We ran a collision-limit estimate on ωB97M(2)//PBE0-D3(BJ) on the gas-phase reaction SnMe3(NEt2) → SnMe2(NEt2) + Me (remark: not checked against measurements) and found that its log10 of an upper bound on the high-pressure rate constant in s⁻¹ (200 °C) is -12.9, its log10 of an upper bound on the high-pressure rate constant in s⁻¹ (300 °C) is -7.4 and its log10 of an upper bound on the high-pressure rate constant in s⁻¹ (400 °C) is -3.6.